Simulation summary

Mg3CdS4(210) surface [Pmn2_1] | r2SCAN | surface energy 0.58 J/m²